* low-density non-crystalline InGaZnO4 (mass density 5.53 g/cm³), O atom (neighbours Ga at 1.85 Å (which has 5 O), Zn at 1.97 Å (5 O), Zn at 1.98 Å (5 O); 2.31 Å from the defect) with the most spin in its sphere at interstitial H (charge 0; as H on metal; nearest metals Zn at 1.8 Å, Zn at 1.8 Å, Zn at 2.8 Å, Ga at 3.1 Å and Ga at 3.1 Å): DFT-r2SCAN (remark: a learned potential made the glass; the structure isn't a minimum in HSE06; this form is never the stable one in HSE06) s-like net spin within the atom's PAW radius 0.005 electrons, n_p↑ − n_p↓ within the atomic PAW sphere 0.199 electrons
* gas-phase dissociation SiF4(thf) → SiF4 + THF, thf: tetrahydrofuran: r2SCAN-D4//ωB97X-D3(BJ) (remark: not checked against measurements) BDE at 0 K 0.27 eV
* Al5Mo (R-3c, no. 167), Mo interstitial (Mo_i): RPBE (remark: the same calculation in r2SCAN missed its lab check on diffusion in compounds; its lowest form is Mo on Al's site plus Al interstitial; a lower path may exist) migration barrier in the basal plane 0.71 eV, activation enthalpy of diffusion perpendicular to c, ΔH_f + ΔH_m, at stoichiometry and 300 °C 6.69 eV, diffusion barrier within the basal plane with the lowest metastable state along the pathway as the energy zero 0.50 eV, saddle-point energy relative to the unreconstructed defect, in the basal plane 0.11 eV, migration barrier along c 0.89 eV, activation energy for diffusion along c (formation + migration), stoichiometric crystal at 300 °C 6.87 eV
* gaseous Se(NEtMe)(OH), name: (ethylmethylamido)(hydroxo)selenium: PBE0-D3(BJ)//ωB97X-D3(BJ) (remark: not checked against measurements) vertical ionisation energy (VIE) 8.41 eV, adiabatic EA 0.33 eV, VDE of the anion 1.96 eV
* TiSi2 (Cmcm), F migration by the interstitial mechanism, at the highest saddle for diffusion within the (010) plane, F next to 2 Si and 1 Ti: DFT-r2SCAN lower local-mode energy ħω_⊥ of fluorine transverse to the path (frozen host) 30 meV, higher F vibrational frequency ħω normal to the jump path in a rigid host lattice 74 meV
* the aqueous cleavage of the Si-H bond of Si(SiH3)F2-H (a cluster model of silicon) by HF2⁻, 3 further explicit waters, etchant at 1 mol/L, associative path: ωB97M-V/SMD//B3LYP-D4 (remark: this method missed its lab check) ΔE_el(separated reactants → reactant complex) -36.3 kJ/mol, electronic energy change from the separated reactants to the first transition state (forming the Si-F bond) -38.6 kJ/mol, electronic energy of the first intermediate (adduct) relative to the separated reactants -71.4 kJ/mol, electronic energy of the second transition state relative to the separated reactants (Si-F forms and H transfer) -38.9 kJ/mol, relative electronic energy of the second intermediate (adduct, separated reactants set to zero) -50.7 kJ/mol, electronic energy of the third transition state relative to the separated reactants (Si-H breaks and H transfer) -31.1 kJ/mol
* transition state of the gas-phase reaction Si(CH3)3(N(CH3)2) + B(OH)(OSiH3)2 → Si(CH3)3(OB(OSiH3)2) + HN(CH3)2, singlet path; second reactant: a molecular model of boron's hydroxyl; surface modeled: silica: ωB97X-D3(BJ) interatomic distance R(Si-N) of the cleaving bond 1.89 Å, breaking-bond Si-N MBO 0.77, interatomic distance R(H-O) of the cleaving bond 1.55 Å, breaking-bond H-O MBO 0.13, forming Si–O bond length 2.46 Å, forming-bond Si-O Mayer BO 0.20
* amorphous Si3N4 with surface densities of 4.3 NH2 and 4.3 NH per nm², tricarbonyl(trimethylenemethane)ruthenium adsorbed on a full inhibitor layer of butanal (bound by butanal → C4H8O*; 0.9 per nm²), surface cell area 1.16 nm²: transition-state theory on rev-vdW-DF2//r2SCAN+rVV10 (remark: not checked against measurements; one patch of a glass that a learned potential made; the slab has a lower form; with estimated vibrations) Arrhenius activation energy E_a,des for desorption of the intact molecule, T = 250 °C 0.52 eV, log10 of the rate constant for non-dissociative desorption in s⁻¹ at 150 °C 11.3, log10 of the rate constant for non-dissociative desorption in s⁻¹ at 250 °C 12.5
* Pb at the Σ9 symmetric tilt grain boundary with [1-10] tilt axis and (221) habit plane in fcc Al, one solute per 0.96 nm² of GB, occupying the most loosely packed Al site: DFT-r2SCAN (remark: this method missed its lab check) impurity segregation energy with respect to the substitutional position in bulk Al (negative = attractive) -0.76 eV
* bare W(110), reaction Ta(NtBu)(NMe2)3 → C10H26N4Ta* + H* (by C-H scission; Ta(NtBu)(NMe2)3 = (tert-butylimido)tris(dimethylamido)tantalum) at a full inhibitor layer of butanethiol (bound by BuSH → C4H9* + S* + ½ H2; 2.7 per nm²), 1.48 nm² cell: optB88-vdW//r2SCAN+rVV10 (remark: not checked against measurements) apparent barrier (transition state vs. separated reactants) -0.01 eV, activation energy from the adsorbed state 1.15 eV, shift of the transition-state energy by the inhibitor, inhibited less uninhibited surface, each at its best site 3.25 eV, reaction energy from the separated reactants to the adsorbed products -0.42 eV
* 4H-SiC (P63mc, no. 186), Mn substituting for Si (MnSi), 4H polytype, charge +1, spin 1, on the hexagonal site of Si, about C3v symmetry, nucleus: Si with 4 C at 1.88 to 1.90 Å, 3.1 Å from the atom with the most spin, mean of 9 alike: r2SCAN on HSE06 geometries (remark: may be spin-contaminated; the isotropic part lacks core polarization) ²⁹Si a_iso -14.0 MHz, axial spin-dipolar term b of the ²⁹Si A-tensor (A∥ = a_iso + 2b) -1.22 MHz
* ZrO2 glass, reaction Zr-O + NH3 → Zr-NH2 + H-O of one molecule with one Zr-O bond, single typical site: bond length 2.05 Å, Zr under attack with 7 O neighbors, departing O with 3 Zr neighbors and angles to the bond of 98° and 140°: r2SCAN on r2SCAN+rVV10 geometries (remark: the same calculation in r2SCAN+rVV10 missed its lab check on reaction energies; a learned potential made the glass; other bonds change too; the search is unsure in glasses with a metal; the attacked bond doesn't fully break; includes a lasting rearrangement of the glass) reaction energy relative to the gas-phase molecule and the pristine glass (negative = exothermic) 2.17 eV
* Ga3≡N• dangling bond near the Si3N4/polar GaN interfaces, 0.8 Å into the GaN from interface 2, the N face, (000-1), of GaN against Si3N4, total charge 0, reaction: N• + H2 → N-H + H: DFT-r2SCAN (remark: one path at one site in one model; the released atom ends up bonded, not free; the start is hardly a minimum; the reactants have a lower arrangement; the products have a lower arrangement; only H's modes are counted, with one too many at the saddle; not checked against measurements) ΔZPE of the forward barrier for H -0.019 eV, ZPE correction to the forward barrier (D) -0.014 eV, zero-point vibrational energy correction to the reverse activation barrier, ordinary hydrogen (¹H) -0.286 eV, zero-point shift of the backward barrier, ²H -0.202 eV, ΔZPE of reaction for H 0.267 eV, zero-point energy contribution to ΔE of reaction, with deuterium 0.189 eV
* sinoite (Si2N2O), Cu substituting for Si (CuSi), charge +1, spin 2, about C1 symmetry, nucleus: Si with 1 O at 1.61 Å and 3 N at 1.71 to 1.74 Å, 3.19 Å from the atom with the most spin: DD-PBE0 on HSE06 geometries net unpaired spin inside the atomic Voronoi polyhedron -0.002 electrons
* c-Si, Mg diffusing interstitially, path: the lowest for long-range travel, charge +2: DFT-r2SCAN (remark: this method missed its lab check) ΔP_min, lowest principal value of the transition-state elastic dipole tensor less the orientational average of the ground-state one (P > 0 for expansion) -1.8 eV, middle principal value of the elastic dipole difference between the transition state and the orientational average of the ground state, positive for expansion 5.1 eV, maximum eigenvalue of the elastic dipole difference P_saddle − ⟨P_gs⟩, with ⟨ ⟩ the average over orientations (positive = expansive) 5.1 eV
* AB-type thermal ALD process (A = NiCp2, B = SiH2I2) for NiSi2 on the Si-terminated NiSi2(111) surface, doses: 10 Pa for 2 s then 100 Pa for 10 s, with 5 s purges: a mean-field microkinetic model on rev-vdW-DF2 (worse than guessing on published processes) (remark: this model missed its lab check; growth from the precursor alone may be false; the model has no sink for the precursor's carbon, so any that stays limits growth; no sign that the precursor is stable; some by-products' volatility is assumed; the precursor may go on decomposing, so the real window may end far lower; the film may be impure) upper temperature limit of the ALD window (scanned from 50 to 400 °C) 400 °C